Simulation summary

| crystal | system | functional | result |
|---|---|---|---|
| 2H-lead iodide | two-dimensional crystal, 4-layer-thick film | PBE+D3(BJ) | mean distance to the nearest neighbour 3.241 Å; height between the outermost atoms 24.74 Å; mean spacing of the layers 6.981 Å |
| antifluorite sodium selenide(110) surface | 4.8 Å slab | PBE | mean distance to the nearest neighbour 2.861 Å; distance between the film's outermost nuclei 2.267 Å; shortest distance between two atoms 2.861 Å |